Calculated properties

r2SCAN+U predicts that Na2Ti3Cl8 (C2/m) has a Na-site V_zz of -0.46 ×10²¹ V/m², an EFG asymmetry parameter η at the Na site of 0.14, a size of the Na NMR quadrupolar coupling C_Q of 1.17 MHz and a highest Na NQR frequency of 0.585 MHz.

DFT (r2SCAN) gives Rb2Pt(CO3)2 (C2/m) a Rb-site V_zz of 1.33 ×10²¹ V/m², an EFG asymmetry parameter η at the Rb site of 0.52, a size of the Rb NMR quadrupolar coupling C_Q of 4.30 MHz, a highest Rb NQR frequency of 2.25 MHz, a C-site V_zz of 2.90 ×10²¹ V/m² and an EFG asymmetry parameter η at the C site of 0.45.

r2SCAN+U gives Tl3BaMn2F9 (P-3m1) a Ba-site V_zz of -23.4 ×10²¹ V/m², an EFG asymmetry parameter η at the Ba site of 0.00, a size of the Ba NMR quadrupolar coupling C_Q of 133 MHz, a highest Ba NQR frequency of 66.7 MHz, a Mn-site V_zz of 1.24 ×10²¹ V/m² and an EFG asymmetry parameter η at the Mn site of 0.00.

DFT (r2SCAN) gives CoIr2 (Pnma) a Co-site V_zz of -2.37 ×10²¹ V/m², an EFG asymmetry parameter η at the Co site of 0.73, a size of the Co NMR quadrupolar coupling C_Q of 24.1 MHz and a highest Co NQR frequency of 4.87 MHz.